Calculated properties

* ZrRuAs (space group P-62m): r2SCAN+rVV10 plasma frequency along the direction where it is highest 4.08 eV, plasma frequency ratio (largest/intermediate) 2.3